Computed values

[r2SCAN] Zr4NiP in P4/mcc: average volume per atom = 18.6 A^3/atom